Calculated properties

[PBEsol at r2SCAN's lattice] o-hafnium oxide [Pca2₁], N atom occupying an O lattice site next to a Sr atom occupying a Hf lattice site, charge +1, at a 3-fold site of O, C1 symmetry, local vibrational mode: the only one (remark: its lab check passed, but had no case like this; the structure may be metastable in r2SCAN): ω_harm = 935 cm⁻¹
[HSE06-D3(BJ)] α-cristobalite SiO2(101) with 4.9 single silanols per nm², band of the Si-O stretch of O bonded to Hf and Si (mixed with the Hf-O stretch of O bonded to Hf and Si; one mode per cell) at the reacting site before the step O-HfBr3* + H2S → O-HfBr2(SH)* + HBr (earlier: HfBr4 binds at O-H and loses Br as HBr), 1.6 nm² cell (remark: such values missed their lab check in r2SCAN+rVV10): harmonic vibrational wavenumber ν̃ = 1034 cm⁻¹